Calculated properties

When a Hf-for-Ti substitution in L12 TiPd3 [Pm-3m] (1 in 8) is calculated with PET-OMat-S (machine-learned potential), the energy of substitution is -0.86 eV.

We ran AM05 on a Nb-for-Hf substitution in HfZrGeTiO8 [I-4] (1 in 4) (remark: doubtful: it includes the strain energy of another functional's geometry) and found that its energy of substitution is 3.73 eV.

When a Nb-for-Zr substitution in ordered Zr0.5Ti0.5N [R-3m] (1 in 7) is calculated with PET-OMat-S (machine-learned potential), the energy of substitution is 1.43 eV.

We ran DFT (LDA) on a Li-for-Zn substitution in gahnite (ZnAl2O4) (1 in 4) and found that its energy of substitution is 1.20 eV.

When a Pb-for-Ga substitution in zinc-blende GaSb [F-43m] (1 in 16) is calculated with DFT (PBE) (remark: doubtful), the energy of substitution is 0.84 eV.

When a Si-for-In substitution (site 3 of 6) in In3As2Sb [Pm] (1 in 12) is calculated with r²SCAN+D3(BJ) (remark: doubtful: it includes the strain energy of another functional's geometry), the energy of substitution is 1.48 eV.

We ran SevenNet-0 (machine-learned potential) on a Li-for-Mg substitution (site 2 of 2) in ordered Mg0.8Zn0.2O [R-3m] (1 in 16) and found that its energy of substitution is 2.00 eV.

We ran PET-OMAD-S (machine-learned potential) on an Al-for-Hg substitution (next to 1 Se and 3 Te) in ordered HgSe0.5Te0.5 [R3m] (1 in 14) and found that its energy of substitution is -1.05 eV.

We ran BLYP+D3 on a Te-for-Bi substitution (site 3 of 4) in ordered BiI0.75Br0.25 [Cm] (1 in 12) (remark: doubtful: it includes the strain energy of another functional's geometry) and found that its energy of substitution is 1.06 eV.

When an Al-for-Ge substitution (site 1 of 5) in ordered Ge2.5Si0.5N4 [Pm] (1 in 10) is calculated with DFT (PBE), the energy of substitution is -1.37 eV.

We ran rev-vdW-DF2 on Te substituting for Se (site 1 of 6) in NbW3S2Se6 [P3m1] (1 in 18) and found that its energy of substitution is 0.84 eV.

When a Sb-for-Ge substitution (site 1 of 2) in SnGe2SiO8 [Imm2] (1 in 6) is calculated with PET-OMat-S (machine-learned potential), the energy of substitution is 1.54 eV.

When a Mg-for-Sb substitution in pyrargyrite (Ag3SbS3) (1 in 4) is calculated with MACE-MPA-0 (machine-learned potential), the energy of substitution is -1.31 eV.

When a N-for-O substitution (next to 2 Zr) in ordered Hf0.5Zr0.5O2 [P-4m2] (1 in 16) is calculated with DFT (PBE), the energy of substitution is 5.50 eV.

We ran DFT (PBEsol) on an Al-for-Ge substitution in GeSb2Te4 [R-3m] (1 in 4) (remark: doubtful) and found that its energy of substitution is -0.63 eV.

We ran PET-OMat-S (machine-learned potential) on a Ti-for-Al substitution in AlSb [P3m1] (1 in 18) and found that its energy of substitution is 1.01 eV.